DFT (r2SCAN) predicts that a W interstitial in cubic La2O3 has a nearest-neighbour W–O distance, charge state 0 of 2.32 Å.